formula & system & theory & remark & segregation energy ΔE$_{seg}$ from a bulk Ru substitutional site (negative if bound) [eV] \\
\hline
S at the (20-21)[1-210] symmetric tilt grain boundary in hcp Ru & most stable interstitial site, one solute atom per 0.72 nm² & r2SCAN & this method missed its lab check & -0.59 \\